Compound	Space group	Theory	Remark	Heat of formation [eV atom⁻¹]
ordered BiScS₁.₅Te₁.₅	Cm, No. 8	r²SCAN+rVV10	doubtful: it includes the strain energy of another functional's geometry	-1.03